DFT results

## Na2LuMoO4(PO4) (Ibca), Nb on Mo's site
r²SCAN with HSE06 band edges results
remark: further charges may be stable
zero-phonon line energy E_ZPL for capture of an electron by the defect with charge 0: 3.62 eV
relaxation energy for electron capture in charge state 0: 1.28 eV
⟨ħω⟩ (e⁻ capture, initial q = 0): 65 meV
lower-bound Huang-Rhys factor for capture of an electron by the defect with charge 0: 19.7
classical electron capture barrier ΔEb (initial charge 0): 1.07 eV
Eem (radiative e⁻ capture, initial charge 0): 2.34 eV

## BaZn2(AsO4)2 (P2_1/c), Al substituting for Zn (Al_Zn), site 4e, (x, y, z) = (0.08, 0.69, 0.06), μ limit with the lowest defect E_form
r²SCAN with HSE06 band edges results
formation energy for EF in the middle of the band gap: -0.34 eV

## Sr3WN4 (Pmn2_1), vanadium substituting for W
r²SCAN with HSE06 band edges results
acceptor ionization energy (0/1-): 1.21 eV
(0/1-) CTL below the CBM: 1.92 eV

## Heusler Co2ZnGe, (111) facet, terminated by Zn over Co
r2SCAN meta-GGA results
work function: 4.38 eV

## defect chalcopyrite mercury thiogallate, (100) facet, terminated by a half layer of S over a half layer of S and HgGa2, from the bulk band edges
HSE06 hybrid DFT results
electron affinity (EA): 4.88 eV

## Zn3BeSe4 (I-42m), H in an interstitial position (H_i)
DD-RSH-CAM results
(1+/1-) CTL above the VBM: 1.92 eV
(1+/1-) CTL below the CBM: 1.68 eV

## Ba3Cr2WO9 (P6_3/mmc), (11-20) facet, terminated by 2 O over O, from the bulk band edges
HSE06 hybrid DFT results
ionization potential (IP): 6.17 eV

## wurtzite aluminum nitride (P6_3mc), O–H defect pair (O_N–H_i)
PBE0 results
(2+/0) CTL above the VBM: 2.81 eV

## ScSeBr (Pmmn)
r²SCAN+rVV10 results
shortest Sc–Br distance: 2.66 Å
shortest Sc–Se distance: 2.69 Å

## Tb4FeGa12 (Im-3m), (100) facet, terminated by Ga over Tb4Ga2 and, on the other side, terminated by FeGa8 over Ga
r2SCAN meta-GGA results
surface energy averaged over both terminations: 1.19 J m-2
mean tensile surface stress averaged over in-plane directions: 0.8 N/m

## La3MoO6 (R-3), (21-34) surface, ending in LaO over LaO and O, from the bulk band edges
HSE06 hybrid DFT results
ionization potential (IP): 3.04 eV

## defect spinel Zn2Ti3O8, N substituting for O (N_O), 8c (0.39, 0.39, 0.39)
HSE06 hybrid DFT results
remark: further charges may be stable
(3+/2+) CTL above the VBM: 1.75 eV
(3+/2+) CTL below the CBM: 2.66 eV
(2+/1-) CTL above the VBM: 1.84 eV
(2+/1-) CTL below the CBM: 2.57 eV

## BaLa2PtO5 (P4/mbm), (100) surface, ending in La over 2 O, from the bulk band edges
HSE06 hybrid DFT results
electron affinity (EA): 0.21 eV

## WMo3S8 (P-6m2), (0001) surface, ending in S over Mo, S, S, Mo, S, S and W and, on the other side, ending in S over Mo, S, S and W
r²SCAN+rVV10 results
surface energy averaged over both terminations: 0.20 J m-2
E_cleav: 24.7 meV Å⁻²
mean tensile surface stress averaged over in-plane directions: 0.0 N/m

## stannite-type Cu2HgSiTe4, Al substituting for Si (Al_Si), in the growth limit that most favours this defect
r²SCAN+rVV10 with HSE06 band edges results
formation energy for EF in the middle of the band gap: 0.11 eV

## MnGa4 (Im-3m), single platinum impurity atom
r2SCAN meta-GGA results
remark: it replaces Ga
solution energy at the solubility limit: 1.35 eV
misfit volume ΔV: 3.5 Å³ per solute atom

## MgHg2Se3 (Imm2), Ni substituting for Mg (Ni_Mg)
r²SCAN+rVV10 with HSE06 band edges results
no. of unpaired electrons for defect charge +1: 3
no. of unpaired electrons for defect charge 0: 2

## TlIn3S5 (C2/m), (001) facet, terminated by a half layer of In over S
r2SCAN meta-GGA results
surface energy σ: 0.43 J m-2

## tetradymite (Bi2Te2S), S self-interstitial (S_i), in the growth limit that most favours this defect
r²SCAN+rVV10 with HSE06 band edges results
remark: further charges may be stable
formation energy for EF in the middle of the band gap: 1.56 eV

## Ti2P (P-62m), (11-20) facet, terminated by Ti over 2 Ti
r2SCAN meta-GGA results
work function: 3.83 eV

## Bi2Si3O9 (P6_3/m), As substituting for Si (As_Si)
r²SCAN with HSE06 band edges results
zero-phonon line (ZPL) for hole capture at q = -1: 2.64 eV
relaxation energy E_rel (hole capture, initial charge -1): 1.58 eV
mean energy of the phonons coupled to hole capture by a centre of charge -1: 47 meV
lower limit on the Huang–Rhys factor for hole capture by a center of charge -1: 33.6
classical barrier height Eb for nonradiative h⁺ capture at q = -1: 0.18 eV
PL peak position for radiative hole capture by the -1 charge state: 1.06 eV

## AgGa2AsSe2 (I-4m2), Se vacancy (V_Se)
r²SCAN+rVV10 with HSE06 band edges results
no. of unpaired electrons for defect charge 0: 0.00
no. of unpaired electrons for defect charge -1: 1

## CuIn0.75B0.25Se2 (I-42d), random substitutional alloy
r2SCAN meta-GGA results
average volume per atom: 22.4 Å^3/atom

## HfSiO4 (I41/amd), P on Si's site next to a vacancy of Hf
HSE06 hybrid DFT results
remark: the host may rearrange around P_Si–v_Hf(+2); P_Si–v_Hf can rearrange into a lower defect; the host may rearrange around v_Hf(+1)
E_bind (> 0 is attractive) for P_Si[1+] + V_Hf[1+] → (P_Si-V_Hf)[2+]: 0.35 eV

## Ag2BeGeSe4 (I-4), Ge vacancy (V_Ge), in the growth limit that most favours this defect
r²SCAN with HSE06 band edges results
remark: further charges may be stable
formation energy for EF in the middle of the band gap: 2.14 eV

## CdZn4Se4S (Imm2), antisite S on the Se sublattice (S_Se), Wyckoff position 4d (0, 0.1, 0.28), growth conditions most favorable for the defect
r²SCAN with HSE06 band edges results
defect formation energy of the 0 charge state for EF at the valence band edge: 0.13 eV

## Mo2C (dimolybdenum carbide) (P-31m), Mo vacancy hopping, path: the easiest
r²SCAN on a learned potential's paths results
migration energy barrier: 2.25 eV

## fluorite-type nickel disilicide, single tantalum impurity atom
r2SCAN meta-GGA results
remark: it replaces Si; with a chemical potential of -0.1 eV for the replaced atom
enthalpy of solution from the pure element: 0.63 eV

## Cs3Zr7BCl20 (R-3c), (0001) facet, terminated by Cl over ZrCl7 (out of ZrCl12) and 3 Zr, from the bulk band edges
HSE06 hybrid DFT results
ionization potential (IP): 6.08 eV

## Tl4SiS4 (Cc), Cl substituting for S (Cl_S), Wyck. 4a, frac. coords. 0.35 0.35 0.63
r²SCAN+rVV10 with HSE06 band edges results
remark: further charges may be stable
(1+/1-) CTL above the VBM: 1.85 eV
(1+/1-) CTL below the CBM: 0.59 eV

## Ti0.75Sn0.25S2 (Fd-3m), random substitutional alloy
r2SCAN meta-GGA results
enthalpy of formation: -1.20 eV/atom

## Gd2Re3B6 (C2/c), (001) facet, terminated by a half layer of Re over Gd
r2SCAN meta-GGA results
mean of the two principal surface stresses (tension positive): 1.6 N/m